Formula, Space group, Case, Method, Remark, Result
low-density a-InGaZnO4 model with ρ = 5.24 g·cm⁻³, -, "Zn atom (neighbours O at 1.92, 1.96, 2.04 and 2.21 Å; nearest metal Zn at 2.87 Å; 3.07 Å from the defect) at an O vacancy (charge +2; the missing O was bonded to 2 In and 2 Zn; nearest metals Zn at 2.3 Å, Zn at 3.1 Å, In at 3.1 Å and In at 3.2 Å)", HSE06 on r²SCAN geometries, such values missed their lab check; a learned potential made the glass, quadrupole coupling C_Q of ⁶⁷Zn -26.9 MHz; field-gradient asymmetry η 0.23
bare Cu(100), -, "ordered monolayer of the thiol C11H24S (R-SH → RS* + ½ H2, R = undecyl), 4.51 molecules per nm², 2 per cell", rev-vdW-DF2, this kind of calculation missed its lab check; without the metal adatoms that real thiolates bind; such changes were mostly too negative, change in work function on coating -1.84 eV
α-Al2O3, R-3c, "Ge on Al's site next to a vacancy of Al, charge -1, spin 1/2, about C1 symmetry, nucleus: Al with 6 O at 1.84 to 1.99 Å, 1.99 Å from the atom with the most spin", DD-PBE0 on HSE06 geometries, the isotropic part lacks core polarization, isotropic ²⁷Al hyperfine coupling a -12.4 MHz; axial ²⁷Al hyperfine coupling b (A∥ = a + 2b) 1.05 MHz
oxygen interstitial (O_i) in a-In-Ga-Zn-O with In:Ga:Zn = 1:3:2, -, "site relaxing to an O–O peroxide dimer in the 0 charge state, with neighbors Ga at 1.87 Å and Zn at 2.03 Å on one end, Zn at 2.13 Å and In at 2.20 Å on the other", DFT-r2SCAN, "a learned potential made the glass; not checked against measurements, and a related check on crystals missed; the RPA puts such levels lower in energy; one site in one model; includes a lasting rearrangement of the glass", transition level below conduction band (0/-2) 0.87 eV
diamond cubic Si, Fd-3m, "interstitial Na, in the growth that favours it most, with chemical potentials relative to the elements of -0.14 eV for Na", r²SCAN with HSE06 band edges, a lower state may be missing; not checked against measurements, formation energy with Fermi level at valence band top (charge +1) 1.09 eV; formation energy with Fermi level in mid gap 1.66 eV
α-SiO2(0001) (quartz) bearing 9.7 geminal Si-OH groups per nm², -, "ordered monolayer of the aminosilane C6H17NSi (O-H* + R-SiMe2(NMe2) → O-SiMe2R* + HNMe2, R = ethyl), Γ = 2.44 molecules nm⁻², 2/cell", rev-vdW-DF2, this kind of calculation missed its lab check, "monolayer thickness (from the uncoated surface's top atom to the molecules', not counting H) 3.7 Å"
V_O near the a-Al2O3/a-SiO2 interface, -, "depth 4.1 Å in a-Al2O3 from interface 2, site with 3 Al bonds, Fermi level at the a-Al2O3 valence-band maximum, referenced to O2 molecules", DFT-r2SCAN, one site in one model; includes a wider rearrangement of the stack; not converged with the cell's size; an unsure charge correction; a lower structure may be missing; not checked against measurements, formation energy (charge +2) -0.33 eV
the reaction CH3NH* → CH3N* + H* on Si-terminated ZrSi2(021) (axes c < a < b), -, -, rev-vdW-DF2, -, N-H distance in the transition state (breaking bond) 1.39 Å; magnitude of the transition state's imaginary frequency (rigid slab) 1319 cm-1; net Bader charge on the adsorbate in the transition state -1.11 e; zero-point correction to the forward barrier -0.19 eV
wurtzite InN, -, Cu_{i}, r²SCAN with HSE06 band edges, a lower state may be missing; this method missed its lab check, highest stable charge 1 e; lowest stable charge 0.00 e
aqueous-phase scission of the titanium–oxygen bond in Ti(OH)3-OTi(OH)3 (a molecular model for TiO2) by H3PO4, -, "3 additional explicit waters, etchant concentration 1 mol/L, via initial coordination of the entering group to the metal", ωB97M-V/SMD//B3LYP-D4, "this method missed its lab check; rough, as its top isn't a saddle; B3LYP-D4 and ωB97M-V disagree, so the saddle may be misplaced; the metal has fewer neighbors than in many solids, so may react far more easily than its film; the metal may hold too few waters; ωB97M-V's barriers on metals are below measured ones; forms with a further bridge, which can be much lower, were left out", "Gibbs energy barrier at 25 °C (largest rise from the reactants or any minimum reached first) 51.4 kJ/mol; log10 of the Eyring rate per bond in s⁻¹ (25 °C, 1 mol/L of etchant) 3.8"
O-site N dopant in amorphous InGaZnO (In/Ga/Zn = 2/1/1), -, "O site originally coordinated by Ga (1.79 Å), Zn (1.93 Å) and In (2.08 Å)", HISS, "a learned potential made the glass; not checked against measurements, and a related check on crystals missed; one site in one model", transition level below conduction band (+1/-1) 0.66 eV; transition level above valence band (+1/-1) 2.59 eV
amorphous phase of In-Ga-Zn-O with 4:2:3 cation stoichiometry, -, "O atom (bonded to 3 In and 1 Zn; 3.32 Å from the defect) at an O vacancy (charge +2; the missing O was bonded to 2 In, 1 Ga and 1 Zn; nearest metals Zn at 2.0 Å, In at 2.2 Å, Ga at 2.3 Å, In at 2.6 Å and Zn at 3.1 Å)", DFT-r2SCAN, "not checked against measurements; a learned potential made the glass; without the cell's charged background, about 0.2 eV higher per unit of positive charge; with the core hole its sign may differ", initial-state O 1s binding-energy shift (relative to its element's mean in the defect-free film) -0.30 eV; initial-state O 1s binding-energy shift (relative to the same atom without the defect) -0.14 eV
the gas-phase dissociative ionization e⁻ + SiHBr2 → SiBr2 + H⁺ + 2 e⁻, -, -, ωB97M-V//ωB97X-D3(BJ), not checked against measurements, thermochemical threshold energy at 0 K 15.34 eV
"Hf0.5Zr0.5O2:Yb (Pca2₁, 18.8% cation-site substitution, 4.69% of O sites vacant for charge balance)", -, "cell and ions relaxed to zero stress, single Hf13Zr13Yb6O61 SQS cell", DFT (LDA), not checked against measurements; the polar phase is strongly distorted, mean optical permittivity 5.08
CH3CH(CH3)CH3(ads) → CH3CH(CH2)CH3(ads) + H(ads) on Al-terminated RuAl(100), -, -, r²SCAN+rVV10//rev-vdW-DF2, not checked against measurements, reaction energy (each species adsorbed separately) 0.34 eV
O vacancy near the interface of monoclinic HfO2 with its (001) face on amorphous SiO2, -, "interface 2 + 3.5 Å into m-HfO2, 3 hafnium neighbours", DFT-HSE06, one site in one model; this method missed its lab check, isotropic Hf-177 hyperfine coupling of the atom with the most spin (charge state +1) 162.9 MHz